DFT results

With PBEsol, we obtain for Pt3Ni2 [C2/m] a net spin moment of 0.43 μB/atom.

With PBEsol, we obtain for cubic CsLiSO4 [F-43m] (constrained to the CsLiSeO4 lattice) a calculated band gap of 4.94 eV.

With PBEsol+SOC, we obtain for RuCoAl [Cmcm] a D(E) averaged from about 0.2 eV below to about 0.2 eV above E_F of 1.036 states/eV per atom, a largest on-site spin moment of 1.602 Bohr magnetons and a maximum absolute site-resolved orbital moment m_orb of 0.086 Bohr magnetons.

With HSE06, we obtain for hexagonal Sc2Ge [P63/mmc] a D(E) averaged from about 0.2 eV below to about 0.2 eV above E_F of 0.980 states/eV per atom.

Calculations on tetragonal RuPdGa2 [P4/mmm] with PBEsol yield an enthalpy of formation of -0.51 eV/atom.

Calculations on Ir4P4Te3S [R3] (-3% biaxial strain in the (0001) plane) with BLYP yield a strain energy E_s of 27.43 meV atom⁻¹ and an average of the two in-plane principal stresses (tension taken as positive) of -7.943 GPa.

Calculations on SnGe2C [R3m] with r2SCAN yield a D(E) averaged from about 0.2 eV below to about 0.2 eV above E_F of 0.042 states/eV per atom.

Calculations on monoclinic PbCd4Te2Se3 [Cm] with r2SCAN yield a mean nearest-neighbour (NN) distance of tellurium for a coordination number of 4 of 2.873 angstrom and a mean nearest-neighbour (NN) distance of selenium for a coordination number of 4 of 2.741 angstrom.

With PBEsol, we obtain for MgCd3S4 [P-43m] a G_Hill of 17.38 GPa, an isotropic Young's modulus in the Voigt–Reuss–Hill (VRH) scheme of 47.57 GPa, a stiffness matrix element C11 of 73.14 GPa, a stiffness matrix element C12 of 53.94 GPa and a stiffness matrix element C44 of 25.85 GPa.

Calculations on rhombohedral HgAlAsSe [R3m] with PBEsol+D3(BJ) yield a volume of 24.8 Å^3/atom.

Calculations on cubic CaPdAg4 [F-43m] ((111) in-plane biaxial strain of +0.5%) with r2SCAN (remark: without LO-TO splitting) yield a maximum zone-center phonon frequency (no LO-TO splitting) of 253 1/cm.

Calculations on orthorhombic Si2S [Cmcm] (under 2 GPa pressure) with HSE06 yield a calculated band gap of 0.54 eV.

With r2SCAN, we obtain for trigonal Na3AgLi2Sb2 [P3m1] a crystallographic density D_x of 3.783 g/cm3, a mean nearest-neighbour (NN) spacing of 2.913 angstrom, an a-axis length of 4.881 angstrom, a lattice parameter c of 9.240 angstrom, a mean nearest-neighbour (NN) distance of sodium for a coordination number of 11 of 3.223 angstrom and a mean nearest-neighbour (NN) distance of silver for a coordination number of 11 of 3.088 angstrom.

With LDA, we obtain for tetragonal NiAgPb4 [P4/mmm] a calculated band gap of 0.00 eV.

With HSE06, we obtain for tetragonal CdZnSnSe4 [I-4] ((001) in-plane biaxial strain of -1%) a calculated smallest direct gap of 1.801 eV.

Calculations on hexagonal ordered Mg0.75Zn0.25O [P-6m2] (under 3 GPa pressure) with HSE06 yield a calculated band gap of 4.23 eV.